Simulation summary

According to r2SCAN, SrUTi2O6 (Pmn21) has a magnetic moment of 0.2 μB per atom.

At the r2SCAN level, WZn3 (Pm-3m) shows a magnetic moment of 0.0 μB per atom.

At the r2SCAN level, TiVCo4Si2 (P4/mmm) shows a magnetic moment of 0.6 μB per atom.

According to r2SCAN, RaSrHf2O6 (Cmmm) has a magnetic moment of 0.0 μB per atom.

According to r2SCAN, La4CuCd3 (P4/mmm) has a magnetic moment of 0.1 μB per atom.

At the r2SCAN level, MnVBO4 (Pnma) (remark: the magnetic order is undecided) shows a magnetic moment of 0.0 μB per atom.

At the HSEsol level, Ba2SiSe4 (Pnma) shows a magnetic moment of 0.0 μB per atom.

At the r2SCAN level, LiMg2Pt (Fm-3m) shows a magnetic moment of 0.0 μB per atom.

According to r2SCAN, La2Be4O7 (P312) has a magnetic moment of 0.0 μB per atom.

According to r2SCAN, NiGeO3 (R-3) has a magnetic moment of 0.0 μB per atom.

At the r2SCAN level, alpha-P3N5 (C2/c) shows a magnetic moment of 0.0 μB per atom.

According to PBE, LaPtSb (P63mc) has a magnetic moment of 0.0 μB per atom.

According to r²SCAN+rVV10, YPt2Sn (P63/mmc) has a magnetic moment of 0.0 μB per atom.

According to r2SCAN, VO(AsO4) (P1) has a magnetic moment of 0.0 μB per atom.

According to r2SCAN, RbFeSe2 (I-4m2) has a magnetic moment of 0.0 μB per atom.

At the r2SCAN level, LaMgAl2 (Cmcm) shows a magnetic moment of 0.0 μB per atom.